{"compound": "HfMn6Si6", "space_group": "P6/mmm", "method": "DFT (r2SCAN)", "elastic constant (C11) [GPa]": 362, "elastic constant (C12) [GPa]": 86.0, "elastic constant (C13) [GPa]": 68.5, "elastic constant (C33) [GPa]": 426, "elastic constant (C44) [GPa]": 114}
{"compound": "C6H8FeN8O2S2", "space_group": "C2/c", "method": "r2SCAN+rVV10", "bulk over shear modulus": 2.48, "longitudinal sound speed [km/s]": 4.31, "transverse sound speed [km/s]": 2.21, "mean sound speed [km/s]": 2.47, "Debye temperature [K]": 330, "minimum lattice thermal conductivity [W/(m K)]": 0.97}
{"compound": "La4MgRu", "space_group": "F-43m", "method": "DFT (r2SCAN)", "colour CIELAB (L*)": 83, "colour CIELAB (a*)": 1, "colour CIELAB (b*)": 4, "colour CIELAB (C*)": 4}
{"compound": "Cu3SiS4", "space_group": "Pmn21", "method": "DFT (r2SCAN)", "interband ε2 (0.5 eV)": 20, "interband ε2 (0.75 eV)": 8.4, "interband ε2 (1 eV)": 3.8, "interband ε2 (1.25 eV)": 1.3, "interband ε2 (1.5 eV)": 0.88, "interband ε2 (2 eV)": 0.65}